Calculated properties

V$_{3}$SbS$_{6}$ in Cm by r²SCAN => calculated energy band gap 0.4 eV
GdNiB4 in Cmmm by r²SCAN => shear elastic modulus 149.9 GPa, modulus of elasticity 358 GPa
Ba$_{2}$PbTiO$_{6}$ in P1 by a learned potential, harmonic, on a structure that the potential relaxed and DFT didn't => lowest zone-center optical phonon frequency (MLIP, imaginary shown as negative) 42 cm⁻¹, highest Γ-point phonon frequency without LO-TO splitting (machine-learning potential) 767 cm⁻¹, phonon ω$_{min}$ over cell-doubling q (ML potential, < 0 if imaginary) 28 cm⁻¹, imaginary soft-mode frequency from an ML potential (most negative value, 0 if none) 0 cm⁻¹, phonon ω$_{max}$ (MLIP) 770 cm⁻¹, mean phonon frequency ⟨ω⟩ (MLIP) 287 cm⁻¹
NaB6 in Pm-3m by anisotropic Eliashberg theory in PBEsol => T$_{c}$ obtained by solving the anisotropic Eliashberg equations 2.7 K
HgInAlTe$_{4}$ in I$\bar{4}$ by HSE06 => calculated minimum direct energy gap 1.50 eV
rutile zinc difluoride by HSE06 => calculated energy band gap 6.2 eV [observed: band gap 7.0 eV]
Y$_{2}$Be$_{9}$Al$_{8}$ in R$\bar{3}$m by r²SCAN => calculated energy band gap 0.0 eV
Ca3AsBr3 in Pm-3m by a fit to the RPA's screening (on r²SCAN's bands) => screening parameter μ 1.18 Å⁻¹
La$_{2}$AcNpO$_{8}$ in C2/c by r²SCAN => average volume per atom 15 Å³/atom
(HF)$_{3}$(NF$_{3}$) in R3 by r²SCAN+D4 => calculated minimum direct energy gap 7.56 eV
alpha-germanium(II) sulfide by r²SCAN+rVV10 (remark: without LO-TO splitting) => maximum zone-center phonon frequency (no LO-TO splitting) 338 cm⁻¹
Ti$_{2}$VIr$_{2}$B$_{2}$ in Cmmm by r²SCAN => magnetic moment per atom 0.0 μ_B/atom
ScH in P4/nmm by vdW-DF3-opt2 => formation energy per atom -0.5 eV/atom
NaSrP in Pnma by r²SCAN => magnetic moment per atom 0.0 μ_B/atom
ZrNiPt$_{2}$ in I4/mmm by r²SCAN => average volume per atom 15 Å³/atom
Zn$_{4}$Sb$_{2}$O$_{9}$ in P$\bar{3}$c1 by r²SCAN => m$_{e}$* 0.25 mₑ